compound	space group	functional	calculated E_g [eV]
lithium beryllium oxide (Li₆BeO₄)	P6₃mc, #186	DFT-HSE06	6.79
sodium cyanate	R3m, #160	DFT-r2SCAN	4.99